Lu2W3O12 (space group R-3c)
functional: DFT-r2SCAN
magnetic moment: 0.00 μB per atom

PbNbS$_2$ (space group P6$_3$/mmc, No. 194)
functional: DFT-r2SCAN
magnetic moment: 0.00 μB per atom

Sr2BiTaO6 (space group R3)
functional: DFT-r2SCAN
magnetic moment: 0.00 μB per atom

scandium orthoborate (ScBO$_3$) (space group C2/c, No. 15)
functional: DFT-r2SCAN
magnetic moment: 0.00 μB per atom

hexagonal Ir<sub>2</sub>LiRe (space group P-6m2)
functional: DFT-PBE
magnetic moment: 0.00 μB per atom

BaAuP (space group P6$_3$/mmc, No. 194)
functional: r2SCAN+rVV10
magnetic moment: 0.00 μB per atom

rubidium germanium tribromide (RbGeBr$_3$) (space group P2$_1$/m, No. 11)
functional: r2SCAN+rVV10
magnetic moment: 0.00 μB per atom

ScAu (space group Pm-3m)
functional: DFT-r2SCAN
magnetic moment: 0.00 μB per atom

thallium tantalum selenide (Tl$_3$TaSe$_4$) (space group I$\bar{4}$3m, No. 217)
functional: DFT-r2SCAN
magnetic moment: 0.00 μB per atom

RuAsTe (space group P2$_1$/c, No. 14)
functional: r2SCAN+rVV10
magnetic moment: 0.00 μB per atom

tetragonal Pt<sub>2</sub>Si<sub>2</sub>Sm (space group P4/nmm)
functional: DFT-r2SCAN
remark: 4f moments left out
magnetic moment: 0.00 μB per atom

MgTc$_3$Co$_3$P$_4$ (space group P$\bar{6}$m2, No. 187)
functional: DFT-PBEsol
magnetic moment: 0.00 μB per atom